DFT results

When Ge diffusion along the (10-12)[1-210] symmetric tilt grain boundary in hcp Ru is calculated with RPBE (remark: the same calculation in r2SCAN missed its lab check; may depend on the cell's width), the Ge interstitial(cy) migration barrier along [10-1-1] is 2.16 eV.